Simulation summary

(010) Cd2OS surface (space group Cm), 9.7 Å thick film by r2SCAN → surface energy 0.6 J/m^2
magnesium copper tin selenide (MgCu2SnSe4) (space group Pmn21) by PBEsol → bulk modulus K 60 GPa
monoclinic HfO2 (space group P21/c), (100) surface, 5.0 Å film by mBEEF → valence band maximum below the vacuum level 7.8 eV
strontium gallium telluride (SrGa2Te4) (space group Cccm), Ag_Sr, 1-in-4 replacement by r2SCAN → unit-cell parameter a 6.811 Å, unit-cell parameter b 11.66 Å, c-axis lattice parameter 11.69 Å, mean dopant–neighbour distance over the 8 closest atoms 3.653 Å, per-atom volume change ΔV/V_0 -1.805 %
(11-20) intermetallic FeCoPtNi surface (space group R3m), 5.2 Å thick film by HSE06 → calculated energy band gap 0.0 eV
SrZrAs2O8 (space group C2/m), Si_As, 1-in-6 replacement by r2SCAN → calculated largest energy gap near the Fermi level 3.620 eV, calculated HOMO-LUMO energy gap ΔE_HL 0.851 eV
(10-10) intermetallic PdNi5 surface (space group P-62m), 15.1 Å thick film by HSE06 → net spin moment 0.8 Bohr magnetons per atom
(101) intermetallic MnFe2Co3 surface (space group P4/mmm), 10.7 Å thick film by HSE06 → mean density of states in a window of roughly ±0.2 eV centred on E_F 0.177 states/eV per atom, maximum spin magnetic moment on a single atom 4.055 μB
intermetallic Hf2Zr2Al3 (space group P6/mmm), Nb_Zr, 1-in-12 replacement by r2SCAN → unit-cell parameter a 5.367 Å, c-axis lattice parameter 5.410 Å, mean dopant–neighbour distance over the 15 closest atoms 3.185 Å, per-atom volume change ΔV/V_0 -0.611 %
Sr3Pt7Au2 (space group C2/m), neutral Pt-on-Au antisite, 36-atom cell by r2SCAN → mean density of states in a window of roughly ±0.4 eV centred on E_F 0.501 states/eV per atom
ordered SnS1.5Se0.5 (space group P-1), isolated sheet, layer number N = 1 by rVV10 (remark: doubtful) → directional harmonic mean hole mass ⟨1/m_h*⟩⁻¹ 0.498 m_e
AuCu3-type ScGa3, Zn_Ga, 1-in-24 replacement by r2SCAN → unit-cell parameter a 4.068 Å, mean dopant–neighbour distance over the 12 closest atoms 2.862 Å, per-atom volume change ΔV/V_0 -0.788 %